Computed values

PET-OMat-S+D3(BJ) (machine-learned potential) run on TeSe₃O₈ (space group #40), ε_[010] = -3%, uniaxial (remark: without LO-TO splitting) finished: highest zone-center phonon = 861 cm⁻¹
r2SCAN meta-GGA run on calcium gold zinc silicide (CaAuZn₂Si) (space group #107) (remark: without LO-TO splitting) finished: highest zone-center phonon = 336 cm⁻¹
DFT (PBEsol) run on TlSe₃Cl (space group #160) (remark: without LO-TO splitting) finished: highest zone-center phonon = 296 cm⁻¹
DFT (PBEsol) run on YInGe2O7 (space group C2), -1% biaxial strain in the (001) plane (remark: without LO-TO splitting) finished: highest zone-center phonon = 893 cm⁻¹
PET-MAD-S 1.6 (machine-learned potential) run on indium gallium aluminum antimonide (InGaAlSb₃) (space group #9) (remark: without LO-TO splitting) finished: highest zone-center phonon = 308 cm⁻¹
HSE06 hybrid DFT run on Ga5AlN4Sb2 (space group Pmm2) (remark: without LO-TO splitting) finished: highest zone-center phonon = 706 cm⁻¹
DFT-LDA run on AuCuF6 (space group R-3) (remark: doubtful: it relaxed to a cell whose proportions differ from the given one's by over 8%; without LO-TO splitting) finished: highest zone-center phonon = 542 cm⁻¹
PET-OMAD-S (machine-learned potential) run on Be2Si2N3Sb (space group C2) (remark: without LO-TO splitting) finished: highest zone-center phonon = 955 cm⁻¹